First-principles data

* exchange reaction NiHCl(g) + SiH4(g) → NiH2(g) + SiH3Cl(g): ωB97X-D3(BJ) (remark: a ground state's spin is unsure) distance between the newly bonded Ni and H atoms in the first product 1.54 angstrom, Ni-H Mayer BO (bond formed, product 1) 0.93, Hirshfeld atomic charge of nickel in product 1 0.29 e